At the optB88-vdW//r2SCAN+rVV10 level, pinacolborane adsorbed on a-SiO$_2$ (4.1 OH/nm²) (1.45 nm² supercell) (remark: not checked against measurements; one patch of a glass that a learned potential made; the slab has a lower form) shows an energy of molecular adsorption, with negative values meaning bound of -1.21 eV.